[r2SCAN meta-GGA] Cs2SiCl2F4 (space group I4/mmm), -1% biaxial strain in the (110) plane: unit-cell edge length a = 6.936 Å, lattice parameter c = 8.302 Å, crystallographic density D_x = 3.666 g/cm3, average distance from each atom to its closest neighbor = 2.170 Å, shortest bond length from Si to its first coordination sphere = 1.683 Å, maximum distance from Si to its first-shell neighbors = 1.687 Å
[PBE+D3(BJ)] AsSb3Se3Te3 (space group Cm): unit-cell edge length a = 14.35 Å, cell length b = 4.031 Å, lattice parameter c = 9.824 Å, crystallographic density D_x = 6.204 g/cm3, average distance from each atom to its closest neighbor = 2.707 Å, β (conventional cell) = 93.41 degrees
[GGA-PBEsol] Ni3Sn2Sb2 (space group Cm): unit-cell edge length a = 12.12 Å, cell length b = 4.031 Å, lattice parameter c = 5.244 Å, crystallographic density D_x = 8.772 g/cm3, average distance from each atom to its closest neighbor = 2.569 Å, β (conventional cell) = 103.9 degrees
[r2SCAN meta-GGA] KScAg4O4 (space group I-4m2): unit-cell edge length a = 5.484 Å, lattice parameter c = 10.29 Å, crystallographic density D_x = 6.218 g/cm3, average distance from each atom to its closest neighbor = 2.094 Å, shortest bond length from Ag to its first coordination sphere = 2.083 Å, maximum distance from Ag to its first-shell neighbors = 2.153 Å